Crystal	Space group	Case	Functional	Remark	Result
amorphous In-Zn oxide (In:Zn = 1:2)	-	O atom (bonded to 2 In and 1 Zn; to 3 In and 1 Zn without the defect; 3.85 Å from the defect) at interstitial H (charge +1; as a hydroxyl; nearest metals Zn at 2.4 Å, Zn at 2.5 Å, Zn at 2.5 Å, In at 2.6 Å and Zn at 2.6 Å)	r²SCAN	not checked against measurements; a learned potential made the glass; without the cell's charged background, about 0.2 eV higher per unit of positive charge; with the core hole its sign may differ	initial-state O 1s core-level binding energy shift relative to the O average in the defect-free film -0.14 eV; O 1s binding energy shift without final-state effects, relative to the same atom in the absence of the defect 0.02 eV
tetragonal (P42/nmc) phase of HfO₂ doped with Ba on 6.25% of cation sites, with 3.12% of the O sites vacant for charge compensation	-	clamped to the polar phase's (001) plane at -2% biaxial strain, in its own lowest orientation, one quasi-random Hf30Ba2O62 cell	GGA-PBEsol	the same calculation in r2SCAN+rVV10 missed its lab check; the tetragonal cell is distorted, and is tetragonal only on average	energy relative to the polar orthorhombic Pca2_1 film 2.7 meV per formula unit
interstitial Sn atom in a-SiO₂ with an OH:Si ratio of 1:6	-	mean over cells' lowest sites	HSE06 on r2SCAN geometries	not checked against measurements; the glass is a bond-switching model	(2+/0) level relative to the valence band maximum 3.57 eV
a-LaAlO₃	-	reaction Al-O + H2 → Al-H + H-O of one molecule with one Al-O bond, at the bond with the lowest transition state found	r2SCAN+rVV10	barely checked against measurements; a learned potential made the glass; probably about 0.2 eV too low, to judge by coupled cluster on molecules; the search is unsure in glasses with a metal; the molecule may have easier ways to react; the attacked bond doesn't fully break	activation barrier ΔE‡ referenced to the molecule's most stable precursor state at the bond 0.91 eV
amorphous phase of In-Ga-Zn-O with 2:1:2 cation stoichiometry	-	O atom (bonded to 3 In and 1 Ga; 3.15 Å from the defect) at an O vacancy holding two H (charge +2; as one H on metal and a hydroxyl; the missing O was bonded to 1 In, 1 Ga and 1 Zn; nearest metals Ga at 1.7 Å, In at 2.3 Å, Zn at 2.4 Å, In at 3.3 Å and Zn at 3.4 Å)	r²SCAN	not checked against measurements; a learned potential made the glass; without the cell's charged background, about 0.2 eV higher per unit of positive charge; with the core hole its sign may differ	initial-state O 1s core-level binding energy shift relative to the O average in the defect-free film 0.49 eV; O 1s binding energy shift without final-state effects, relative to the same atom in the absence of the defect 0.47 eV
CdTe	F-43m	Cd vacancy at the Cd core of the 30° Shockley partial, Burgers vector 1/6⟨112⟩, line along ⟨110⟩, glide plane (111), core structure: glide set, unreconstructed, one defect per 18.5 Å of line	r²SCAN	this method missed its lab check in Si; includes the potential of a charged line, which depends on the cell	segregation energy to the dislocation for charge state -2, sign chosen so that positive means attraction 1.33 eV
dissociation step *Pt(PF₃)₂ → *Pt(PF₃) + *PF₃ on the (111) facet of Pt	-	-	rev-vdW-DF2	this method missed its lab check; the barrier may be far too high, as the top wasn't joined to the reactant; no saddle, as the path falls straight to the products	peak energy of the proposed reaction pathway with respect to the adsorbed reactant 0.33 eV
bare (110) surface of rutile TiO₂	-	ligand transfer O* + MoF6 → O-MoF5* + F*, which hands F to a top Ti atom (originally bonded to 5 O), 1.15 nm² cell	RPBE//r2SCAN+rVV10	not checked against measurements; a barrierless path may exist; sensitive to the slab's thickness	ΔETS (relative to the separated reactants) 0.75 eV; reverse barrier 1.34 eV
monoclinic hafnium dioxide	-	N_{O}–In_{Hf} complex, charge -1, spin 1/2, on the O site with 3 Hf at a mean 2.08 Å, about C1 symmetry, nucleus: Hf with 6 O at 2.04 to 2.25 Å and 1 N at 2.16 Å, 2.16 Å from the atom with the most spin	DD-PBE0 on HSE06 geometries	this charge is never the stable one; the isotropic part lacks core polarization	¹⁷⁷Hf isotropic hyperfine parameter a_iso -22.9 MHz; ¹⁷⁷Hf anisotropic hyperfine parameter b (A∥ = a + 2b) -0.62 MHz
a-InGaO (In:Ga = 2:1)	-	random atom, defect-free	HSE06 ΔSCF on r2SCAN geometries	not checked against measurements; a learned potential made the glass	O 1s BE shift vs. the defect-free film's O mean (average of 64 sites) 0.03 eV; O 1s core-level binding energy shift relative to the O average in the defect-free film (minimum over 64 sites) -0.71 eV; ΔBE(O 1s) relative to the O mean in the defect-free film (max of 64 sites) 1.05 eV; dispersion (1 s.d.) of oxygen 1s core-level shifts among 64 sites 0.42 eV; site-averaged oxygen 1s core-electron binding energy shift (ΔCEBE) for the 10 sites bonded to 2 indium and 1 gallium atoms, relative to the oxygen mean in the defect-free film -0.19 eV; site-averaged oxygen 1s core-electron binding energy shift (ΔCEBE) for the 10 sites bonded to 2 indium and 2 gallium atoms, relative to the oxygen mean in the defect-free film 0.51 eV
interstitial O atom near the interface of HfO₂ with GaN(0001)	-	3.5 Å into the amorphous HfO2 from interface 1, the Ga face, (0001), of GaN against HfO2, bonded to 3 Hf + 1 O at charge 0, bonded to 4 Hf at charge -2, Fermi level at the VBM of GaN, against O2 molecules	r²SCAN	one site in one model; not converged with the cell's size; not checked against measurements	E^f (q = -1) 1.28 eV
Ga atom inserted into amorphous W₂C	-	relaxed from the largest voids, mean over sites	r²SCAN	a learned potential made the glass	atoms-in-molecules (AIM) charge on Ga in its relaxed site 0.07 e; volume assigned to gallium at rest by Bader partitioning of the charge density 12.3 Å³; local moment on the Ga atom at its resting site 0 μB; shortest interatomic distance from Ga after relaxation 2.20 Å
monoclinic ZrO2	P21/c	La on Zr's site, net spin 3 μB at charge +2 and 2 μB at charge +1	HISS + one-dimensional multiphonon theory with HSE06 coupling	the same atoms are lower as another defect; the host also self-traps holes; from an extrapolated curve; such values missed their lab check badly, and real capture can be far faster	σp (direct multiphonon, 300 K, q = +1) 6.1e-17 cm²
a-GaZnO (Ga:Zn = 1:5)	-	O atom (bonded to 1 Ga and 3 Zn; 2.83 Å from the defect) at an O vacancy holding one H (charge +1; as H on metal; the missing O was bonded to 1 Ga and 2 Zn; nearest metals Ga at 1.8 Å, Zn at 1.9 Å, Zn at 2.4 Å, Zn at 3.3 Å and Zn at 3.6 Å)	LAK on r2SCAN geometries	such values missed their lab check; a learned potential made the glass; the sign means little, as η is near 1	¹⁷O QCC (C_Q) 1.98 MHz
a-InGaZnO₄ (low density, 4.75 g/cc)	-	O atom (of a hydroxyl; neighbours Ga at 1.97 Å (which has 4 O), In at 2.14 Å (5 O), Zn at 2.47 Å (4 O); H at 0.981 Å; 0.98 Å from the defect) at interstitial H (charge +1; as a hydroxyl; nearest metals Ga at 2.4 Å, In at 2.7 Å, Zn at 2.9 Å, In at 2.9 Å and Zn at 3.2 Å), 1 eV broadening, energy scale calibrated to ZnO's measured peak	LAK with a full core hole on r2SCAN geometries	such values missed their lab check; a learned potential made the glass	onset energy of the oxygen K-edge NEXAFS spectrum at the 0.25 Mb level 533.81 eV; O K-edge absorption centroid position in the 528–548 eV window 539.14 eV; O K-edge XAS peak position (only peak) 537.4 eV
clean Si₀.₅Ge₀.₅(100)-p(2×2) surface with buckled dimers	-	one impact of a neutral 15 eV Ar atom, incident along the normal, aimed at a point 0.1 Å from the highest atom, which is Ge, on a line that passes 0.09 Å from Ge at the top and 1.84 Å from Ge 1.7 Å below the top, slab at 0 K, depths below the host's highest atom, negative above it	r2SCAN molecular dynamics	one trajectory, not a mean	rise in potential energy 1.3 fs into the simulation 0.00 eV; rise in potential energy 8.9 fs into the simulation 0.12 eV; rise in potential energy 16.7 fs into the simulation 0.87 eV; rise in potential energy 24.8 fs into the simulation 4.01 eV; rise in potential energy 32.9 fs into the simulation 9.41 eV; rise in potential energy 46.9 fs into the simulation 2.37 eV
gas-phase protonolysis CpIn + CH₃SH → In(CH₃S) + CpH	-	-	ωB97M-V//ωB97X-D3(BJ)	this method missed its lab check on activation energies	ΔH‡ (298 K, singlet path, vs. separated reactants) 69.2 kJ/mol
the reaction Mo(PhEt)2* → Mo(cyclo[C(CHCH3)CHCHCHCHCH])(PhEt)* + H* on Mo(321) precovered with 7.8 H per nm²	-	1.67 nm² cell, PhEt: ethylbenzene	harmonic transition-state theory on RPBE//rev-vdW-DF2	any barrier to entering the layer is left out; may be too fast, as any rise to the separated fragments isn't counted	log10(reaction probability per collision from the gas) at 300 °C, site blocking by the layer ignored 0.0
tin	I4₁/amd	white-tin-type structure, in shear on (010) along [100], other stresses relaxed	r²SCAN	-	shortest Sn–Sn bond length at peak stress among bonds present in the unstrained crystal 3.08 Å; max. Sn-Sn interatomic distance at max. stress (zero-strain neighbor list) 3.17 Å
reaction in water of the H₂PO₄⁻ anion with the silicon nitride model compound Si(NHSiH₃)₂(NH₂)-NH₂ to break the Si–N bond	-	3 further explicit waters, etchant at 1 mol/L, an alternative to the lowest path found, associative path	ωB97M-V/C-PCM//B3LYP-D4	this method missed its lab check; ωB97M-V's Si-N barriers are far below those from measured etch rates	Gibbs free energy barrier at 25 °C (largest rise from the reactants or any preceding minimum) 49.7 kJ/mol
platinum dialuminide	Fm3̄m	Ge_{Pt}, rich limits set by the pure elements or spontaneous vacancies, ignoring other compounds	RPBE on r2SCAN geometries	not checked against measurements	solution energy of Ge under Pt-rich conditions, relative to bulk Ge 2.01 eV; solution energy of Ge under Al-rich conditions, relative to bulk Ge -0.63 eV
the gas-phase ligand exchange Ru(acac)2(CO)2 + Al(CH3)3 → Ru(acac)(CH3)(CO)2 + Al(acac)(CH3)2	-	acac: acetylacetonate	ωB97M-V//ωB97X-D3(BJ) (ωB97X-V for some structures)	-	ratio of the Eckart tunneling-corrected to the uncorrected rate constant for the highest TS at 100 °C 1; ratio of the Eckart tunneling-corrected to the uncorrected rate constant for the highest TS at 200 °C 1; ratio of the Eckart tunneling-corrected to the uncorrected rate constant for the highest TS at 300 °C 1; ratio of the Eckart tunneling-corrected to the uncorrected rate constant for the highest TS at 400 °C 1
a-InZnO (In:Zn = 5:1)	-	O atom (bonded to 4 In; 3.55 Å from the defect) (the higher in coupling of 2 such) at interstitial H (charge -1; as H on metal; nearest metals In at 1.8 Å, Zn at 1.9 Å, In at 2.8 Å, Zn at 2.9 Å and In at 2.9 Å)	LAK on r2SCAN geometries	such values missed their lab check; a learned potential made the glass; usually not the lowest form at this charge	¹⁷O QCC (C_Q) 2.94 MHz
a-InZnO (In:Zn = 1:3)	-	Zn atom (bonded to 4 O; 3.70 Å from the defect) at interstitial H (charge +1; as a hydroxyl; nearest metals Zn at 2.3 Å, In at 2.5 Å, In at 2.5 Å, In at 2.7 Å and In at 2.8 Å)	HSE06 on r2SCAN geometries	such values missed their lab check; a learned potential made the glass	⁶⁷Zn C_Q 36.8 MHz